First-principles data

crystal  system  functional  remark  result
N_O in amorphous In-Zn oxide (In:Zn = 2:1)  mean value over the sites  r²SCAN  a learned potential made the glass; not checked against measurements, and a related check on crystals missed; the RPA puts such levels lower in energy  (−1/+1) defect level below the bottom of the conduction band 0.09 eV
STHs (O-O peroxide defect, q = +2) in a-Ga-Zn-O (Ga/Zn = 2/1)  on atoms within a few Å of an O site at the VBM, initially bonded to Ga (1.86 Å), Zn (1.88 Å) and Zn (2.00 Å)  HSE  a learned potential made the glass; not checked against measurements, and a related check on crystals missed; one site in one model; includes a lasting rearrangement of the glass  (0/+2) defect level below the bottom of the conduction band 2.36 eV; (0/+2) defect level above the top of the valence band 0.53 eV
O interstitial in amorphous Ga-Zn-O (Ga:Zn = 5:1)  at a site where it rests at charge 0 as a peroxide ion, with O bonded to Ga at 1.84 Å, and O bonded to Ga at 1.87 Å, Ga at 1.93 Å  HSE06 (relaxed in HSE06)  a learned potential made the glass; not checked against measurements, and a related check on crystals missed; the RPA puts such levels lower in energy; one site in one model  (−2/0) defect level below the bottom of the conduction band 1.68 eV
low-density amorphous InGaZnO4 (5.24 g/cm³) with one O atom replaced by F  in place of an O atom that was bonded to two Zn (1.99, 2.00 Å) and two In (2.05, 2.16 Å)  DD-PBE0  a learned potential made the glass; not checked against measurements; one site in one model; the ion has left its site, so it's more like an interstitial near a neutral vacancy  (−1/+1) defect level below the bottom of the conduction band 0.30 eV
oxygen vacancy in amorphous In–Ga–Zn–O (In:Ga:Zn = 2:3:1)  average over 3 sites, each O site surrounded by 2 Ga + 1 Zn  HSE  a learned potential made the glass; not checked against measurements; the RPA puts such levels lower in energy; some of its traps are shallow in r2SCAN, and may ionise in a larger cell  (0/+2) defect level below the bottom of the conduction band -0.02 eV; (+2/0) charge transition level below the conduction band minimum, after any downhill hop in each charge state -0.31 eV; E_C − ε(+2/0), both charge states at one site -0.02 eV
interstitial O in amorphous In-Ga oxide (In:Ga = 1:2)  at a site where it rests at charge 0 as a peroxide ion, with O bonded to Ga at 1.83 Å, In at 2.26 Å, and O bonded to In at 2.14 Å, In at 2.45 Å  HSE06 (relaxed in HSE06)  a learned potential made the glass; not checked against measurements, and a related check on crystals missed; the RPA puts such levels lower in energy; one site in one model; includes a lasting rearrangement of the glass  (−2/0) defect level below the bottom of the conduction band 1.21 eV
oxygen vacancy in amorphous In–Ga–Zn–O (In:Ga:Zn = 3:1:2)  168-atom supercell, sample 2  HSE06 (relaxed in HSE06)  a learned potential made the glass; not checked against measurements; the RPA puts such levels lower in energy  depth of the thermodynamic transition level ε(+2/0) below the CBM, using the most stable site for each charge -0.33 eV
substitutional Cl at the O site in a-InGaZnO with In:Ga:Zn = 1:3:2  mean value over the sites  HSE06 (relaxed in HSE06)  a learned potential made the glass; not checked against measurements; some of its traps are shallow in r2SCAN, and may ionise in a larger cell  (−1/+1) defect level below the bottom of the conduction band -0.16 eV